Simulation summary

Task: estimate the r²SCAN result for TiNbCrMnNi in Cm.
Answer: E_f -0.10 eV per atom

Q: What does r2SCAN+rVV10 give for YCuAlP in P4/nmm, no. 129?
A: The E_f is -0.66 eV per atom.

Q: What does r²SCAN give for Sc6FeTe2 in P-62m, no. 189?
A: The E_f is -0.65 eV per atom.

Q: What does r2SCAN+rVV10 give for NbFeNiAs in Cmcm?
A: The E_f is -0.45 eV per atom.

Q: What does r²SCAN give for KMn2H6 in Fm-3m, no. 225?
A: The E_f is -0.03 eV per atom.

Q: What does r2SCAN+rVV10 give for NbPTe3Se in P1, no. 1?
A: The E_f is -0.39 eV per atom.

Q: What does r²SCAN give for Hf2SiO6 in P2/c?
A: The E_f is -3.54 eV per atom.

Q: What does r2SCAN+U+rVV10 give for Co2ClF3 in P42/m, no. 84?
A: The E_f is -1.99 eV per atom.

Task: estimate the r2SCAN+rVV10 result for TiNb2S4 in Pmma, no. 51.
Answer: E_f -1.47 eV per atom

Q: What does r2SCAN+rVV10 give for GaSiAsO5 in P1, no. 1?
A: The E_f is -2.18 eV per atom.

Task: estimate the r2SCAN+rVV10 result for Pt3S2 in I213, no. 199.
Answer: E_f 0.13 eV per atom

Task: estimate the r²SCAN result for SrSc2O2 in P4/nmm, no. 129.
Answer: E_f -2.50 eV per atom

Q: What does r²SCAN give for CuPd2F6 in P21/c, no. 14?
A: The E_f is -1.54 eV per atom.

Task: estimate the r²SCAN result for In4WO5 in P-1, no. 2.
Answer: E_f -1.48 eV per atom

Q: What does r²SCAN give for C15 YFe2 in Fd-3m, no. 227?
A: The E_f is 0.04 eV per atom.

Task: estimate the r²SCAN result for YZnGaO4 in P-1, no. 2.
Answer: E_f -2.60 eV per atom